First-principles data

According to r2SCAN, LaCuBN in P4/nmm has a wavelength of the reflectance dip of 500 nm and a reflectivity at the dip of 20 %.